Computed values

LiBaBi (space group P-6m2), (11-20) surface, 7.3 Å film by SevenNet-0 (machine-learned potential) -> surface energy 0.5 J/m²